Computed values

hexagonal intermetallic MoNi2 [P6/mmm, No. 191], cobalt substituting for nickel (Co_Ni), on 1 of 24 sublattice sites by r²SCAN => density of electronic states g(E) within roughly 0.4 eV on either side of the Fermi level 1.140 states/eV per atom
tetragonal lithium copper aluminum selenide LiCuAl2Se4 [I-42m, No. 121] by PBEsol+D3 => formation energy -0.82 eV per atom
tetragonal sodium tantalum nitride NaTaN2 (110) surface [I-42d, No. 122], film 7.5 angstroms in thickness by r2SCAN+D3(BJ)-ATM => theoretical lowest direct band-gap energy E_dir 1.492 eV
trigonal Mg3Y3PtCuZn [P3, No. 143], neutral yttrium-on-magnesium antisite (Y_Mg), pure-element reservoirs, 27-atom supercell by PBEsol => E_form 0.48 eV
NpTe [Pm-3m] by r²SCAN => density of electronic states g(E) within roughly 0.2 eV on either side of the Fermi level 1.636 states/eV per atom, average band velocity magnitude at E_F 1.243 10⁵ m/s, spin polarisation near the Fermi level 93.36 %, maximum spin magnetic moment on a single atom 4.406 μB
hexagonal intermetallic CrRh5 (10-10) surface [P-62m, No. 189], film 4.0 angstroms in thickness by LDA+SOC => density of electronic states g(E) within roughly 0.2 eV on either side of the Fermi level 1.841 states/eV per atom, maximum spin magnetic moment on a single atom 1.698 μB, maximum absolute m_orb over all atomic sites 0.025 μB
monoclinic intermetallic MnCu2Zn6 [C2/m, No. 12] by PBEsol (remark: not the ground state) => smallest interatomic separation 2.510 Å
triclinic zirconium nitride Zr4N3 [P-1, No. 2] by PBEsol => density of electronic states g(E) within roughly 0.4 eV on either side of the Fermi level 0.369 states/eV per atom